Simulation summary

crystal, symmetry, case, functional, result
Hg2 La1 Tl1, Fm3̄m, "V(Tl)× center, 32-atom simulation cell", PBEsol, density of states within about 0.4 eV of the Fermi level 0.453 states/eV per atom
Cu2 Mg1 Sc1, Fm3̄m, "Cd(Mg) center, 1 in every 8 substituted", r2SCAN, density of states within about 0.4 eV of the Fermi level 0.586 states/eV per atom
Al11 La1 Rh1, P1̄, -, r2SCAN, density of states within about 0.4 eV of the Fermi level 0.376 states/eV per atom
Ag4 Se8 Sn3, R3̄m, -, LDA, density of states within about 0.4 eV of the Fermi level 0.320 states/eV per atom
Al5 Nb1 Ti1 W1, P4/mmm, "Ge(Al) center (next to 6 Al, 2 Nb, 2 Ti and 2 W), 1 in every 20 substituted", r2SCAN, density of states within about 0.4 eV of the Fermi level 0.531 states/eV per atom
Gd6BiO12, R-3, "neutral O vacancy (next to 1 Bi), 38-atom cell", HSE06, density of states within about 0.4 eV of the Fermi level 0.000 states/eV per atom; net spin moment of the cell 84 μB; largest spin moment on one atom 6.929 μB
Si2 Sr1, R3̄m, "Ba(Sr) center, 1 in every 8 substituted", HSE06, density of states within about 0.4 eV of the Fermi level 0.116 states/eV per atom
Ba3 Ga2 Si4, C2/m, -, r2SCAN, density of states within about 0.4 eV of the Fermi level 0.402 states/eV per atom
Se4 Ti5, I4/m, -, HISS, density of states within about 0.4 eV of the Fermi level 0.479 states/eV per atom
Nb2VMo5, I4/mmm, "Ta substituting for Nb, 12.5% Ta", r²SCAN+D3(BJ)-ATM, density of states within about 0.4 eV of the Fermi level 0.595 states/eV per atom
Ge6 Pb1 Si5, P3m1, -, EV93, density of states within about 0.4 eV of the Fermi level 0.162 states/eV per atom
Y2Ir3Zn, R-3m, "neutral Ir-on-Zn antisite, 24-atom cell", HISS, density of states within about 0.4 eV of the Fermi level 0.506 states/eV per atom
Pd1 Rh3 Y4, P4/mmm, "Pt(Rh) center (site 3 of 3), 1 in every 12 substituted", BEEF-vdW, density of states within about 0.4 eV of the Fermi level 0.556 states/eV per atom
As2 P3 Sb1 Sc6, P1̄, "Hf(Sc) center (next to 2 As, 3 P and 1 Sb), 1 in every 18 substituted", r2SCAN, density of states within about 0.4 eV of the Fermi level 0.152 states/eV per atom
Mo1 Nb1 S8 Sn2, Pmm2, "Nb(Sn)× center (site 2 of 2), 24-atom simulation cell", r²SCAN+rVV10, density of states within about 0.4 eV of the Fermi level 0.390 states/eV per atom
Hf1 Mo8 Nb2, C2/m, -, rev-vdW-DF2, density of states within about 0.4 eV of the Fermi level 0.601 states/eV per atom